Simulation summary

compound & space group & case & functional & remark & result & measured \\
\hline
rhombohedral MnBi2Se2Te2 & R3m & - & PBE+D3(BJ) & - & highest spin magnetic moment among all atomic sites 4.210 Bohr magnetons & - \\
trigonal Te & P3121 & neutral Te vacancy, 27-atom cell, from the pure elements & PBE+rVV10L & doubtful: it includes the strain energy of another functional's geometry & formation energy E_f 0.45 eV & Te (P3121): vacancy formation energy = 0.8 eV (single crystal, approximate, from quenched-in acceptor concentration attributed to vacancies, quenching) \\
tetragonal ordered Sc0.5In0.5N & P4/mmm & - & PBEsol & - & G_H 120.3 GPa; Young's modulus (Voigt–Reuss–Hill average) 297.5 GPa; elastic stiffness coefficient c11 372.2 GPa; elastic stiffness coefficient c12 77.05 GPa; elastic stiffness coefficient c13 121.8 GPa; elastic stiffness coefficient c33 308.5 GPa & - \\
monoclinic Si2GeO6 & C2 & - & MACE-MPA-0 (machine-learned potential) & - & average volume per atom 13.6 A^3/atom & - \\
orthorhombic ordered TiSi0.5Ge0.5 (100) & Pmn21 & thickness t = 9.2 Å & BLYP & - & calculated energy gap 0.00 eV & - \\
orthorhombic Nb2O5 (100) & Pmmn & thickness t = 9.5 Å & RPBE & - & E_vac − E_CBM 4.08 eV & Nb2O5 (phase not stated): electron affinity = 4.25 eV (from conduction band minimum versus vacuum) \\
rhombohedral Li3InGa (11-20) & R3m & thickness t = 9.2 Å & RPBE & - & E_surf 0.63 J m⁻² & - \\
tetragonal Cu2ZnSnSe4 & I-42m & Br replacing Se, on 1 of 16 sublattice sites & PBEsol & - & calculated ε(lowest unoccupied) − ε(highest occupied) 0.000 eV & - \\
Al3InB2P2As4 & C2 & - & PBE+D3(BJ) & doubtful & electron effective mass 0.21 m_0 & - \\
ilmenite CoTiO3 & - & Nb replacing Ti, on 1 of 8 sublattice sites & r2SCAN & - & total spin moment per cell 23 Bohr magnetons; highest spin magnetic moment among all atomic sites 2.531 Bohr magnetons & - \\
trigonal Al6As5Sb & P3m1 & neutral vacancy on the Al sublattice (site 4 of 6), periodic cell with 36 atoms & HSE06 & - & calculated widest gap in the density of states around E_F 0.807 eV; total spin moment per cell 0.995 Bohr magnetons; highest spin magnetic moment among all atomic sites 0.080 Bohr magnetons & - \\
rhombohedral LaOF (11-20) & - & thickness t = 4.0 Å & PBEsol & - & average nearest-neighbor distance 2.278 Å; geometric slab thickness excluding atomic radii 2.096 Å; minimum distance between any two atoms 2.220 Å & - \\
γ-TiCu (001) & - & thickness t = 17.5 Å & PBEsol & - & average nearest-neighbor distance 2.559 Å; geometric slab thickness excluding atomic radii 15.69 Å; minimum distance between any two atoms 2.520 Å & - \\
SiGe & P63/mmc & neutral Ge vacancy, 32-atom cell, Ge-rich & MACE-MPA-0 (machine-learned potential) & - & formation energy E_f 2.58 eV & - \\
orthorhombic ordered Ge0.125Si0.875 & Amm2 & neutral H interstitial, Si-rich limit, 32-atom supercell & PBEsol & - & formation energy E_f 1.32 eV & - \\
CdHgS2 & P3m1 & (11-20) surface, 6.3 Å film & LDA & doubtful: it includes the strain energy of another functional's geometry & E_surf 0.46 J m⁻² & - \\
CdO & Fm-3m & - & r2SCAN & - & N(E) within ~0.4 eV of E_F 0.024 states/eV per atom & - \\
rhombohedral NbSSe & R3m & two-dimensional (2D) nanosheet, 2 monolayers & optB88-vdW & - & N(E) within ~0.2 eV of E_F 0.910 states/eV per atom & - \\
Na6AsPSe8 & P-4 & - & PET-OMAD-S (machine-learned potential) & - & bulk modulus B_0 21 GPa & - \\
monoclinic W2MoReS8 & Pm & two-dimensional (2D) nanosheet, 1-layer-thick film & PBE+D3(BJ) & - & vacuum work function 4.04 eV & - \\
tetragonal LaNiBN (100) & P4/nmm & thickness t = 3.8 Å & PBE & - & E_surf 1.41 J m⁻² & - \\
tetragonal NaScHgCd (110) & P4mm & thickness t = 9.8 Å & revPBE & - & vacuum work function 2.49 eV & - \\
monoclinic NbWGe2Si2 (100) & C2/m & thickness t = 8.1 Å & r2SCAN & - & N(E) within ~0.2 eV of E_F 0.518 states/eV per atom & - \\
Al3GaP4 & Cm & - & PBE & - & calculated energy gap 1.68 eV & - \\
trigonal HfB2 & P-3m1 & Y replacing Hf, on 1 of 18 sublattice sites & PBE & - & N(E) within ~0.4 eV of E_F 0.073 states/eV per atom & - \\
Si3H & - & two-dimensional (2D) nanosheet, bromine replacing the outermost hydrogen & PBEsol & - & average nearest-neighbor distance 2.284 Å; thickness between the outermost atoms 11.52 Å; nearest-neighbour separation between a substitutional atom and the host film 2.225 Å & - \\
Ni6GeSi & P4/mmm & neutral Ni-on-Ge antisite, 32-atom cell & LDA & - & total spin moment per cell 1.654 Bohr magnetons; highest spin magnetic moment among all atomic sites 0.340 Bohr magnetons & - \\
monoclinic ordered PtGe0.5Si0.5 & P21/m & - & PBEsol & - & N(E) within ~0.2 eV of E_F 0.249 states/eV per atom & - \\
tetragonal FeCo2Ni & I-4m2 & - & EAM (force field) & without LO-TO splitting & highest optical phonon frequency at Γ 312 1/cm & - \\
tetragonal LaCeB4C4 & P4/m & - & PBEsol & doubtful & N(E) within ~0.4 eV of E_F 0.464 states/eV per atom & - \\
monoclinic In2Al2P3As & Cm & - & PBEsol & - & calculated energy gap 1.27 eV & - \\
rhombohedral ordered PdTe1.75S0.25 & R3 & - & PBE & - & N(E) within ~0.4 eV of E_F 0.580 states/eV per atom & - \\